crystal & symmetry & theory & remark & alloy formation enthalpy from the R$\bar{3}$m parent compounds PdCoO$_2$ and PtCoO$_2$ [meV/atom] \\
\hline
Co3 O6 Pd1 Pt2 & C2/m & LDA+U & doubtful: it includes the strain energy of another functional's geometry & 1.953 \\